{"formula": "Cd3La", "sg": "Fm-3m, #225", "xc": "r2SCAN meta-GGA", "resistivity ρ at 300 K [uOhm cm]": 20.9}
{"formula": "AsInK3Sb", "sg": "Pmc2_1, #26", "xc": "r2SCAN with spin-orbit coupling", "CBM Rashba splitting parameter calculated with r²SCAN [eV Å]": 0.20, "r²SCAN single-axis weight of the spin polarisation at the bottom of the conduction band [%]": 96, "overall single-axis fraction of the CBM spin texture (r2SCAN) [%]": 96, "r2SCAN VBM valley splitting [meV]": 0.000}
{"formula": "ZnSnO3 (zinc metastannate)", "sg": "R3m, #160", "xc": "HSE06 hybrid DFT", "magnetization M [Bohr magnetons per atom]": 0.00}
{"formula": "F3Li8O", "sg": "R-3m, #166", "xc": "r2SCAN+rVV10, from the optical spectrum", "Drude plasma frequency [eV]": 3.99}
{"formula": "GaGeSiP", "sg": "R3m", "xc": "HSE06 hybrid DFT", "theoretical direct gap E_g^dir [eV]": 1.70}
{"formula": "L12 Cu3Pd", "sg": "Pm-3m, #221", "xc": "r2SCAN meta-GGA", "bulk elastic modulus [GPa]": 169}
{"formula": "LiBiF4", "sg": "I41/a", "xc": "r2SCAN meta-GGA", "theoretical VBM–CBM gap [eV]": 5.40}
{"formula": "BrF3K2Pd", "sg": "Amm2, #38", "xc": "HSE06 hybrid DFT", "theoretical direct gap E_g^dir [eV]": 2.58}
{"formula": "ordered InAs0.5P0.5", "sg": "P3m1, #156", "xc": "derived from a calculation of effective masses (r2SCAN on HSE06+D3's structure, without spin-orbit coupling)", "electron–hole directional contrast (r2SCAN)": 10.6}
{"formula": "ClF6HK2", "sg": "P-1, #2", "xc": "HSE06 hybrid DFT", "remark": "without LO-TO splitting", "top zone-centre optical mode [cm^-1]": 1339}
{"formula": "ordered In0.5Ga0.5Se", "sg": "Pmn2_1, #31", "xc": "r2SCAN+rVV10", "remark": "without LO-TO splitting", "top zone-centre optical mode [cm^-1]": 271}
{"formula": "AuCl4Ga", "sg": "Cmcm, #63", "xc": "HSE06 hybrid DFT", "theoretical direct gap E_g^dir [eV]": 3.90}